Computed values

According to rev-vdW-DF2, Bi3GaS3TeSe2 (space group Pm, #6) has a V/N of 28 Å^3/atom.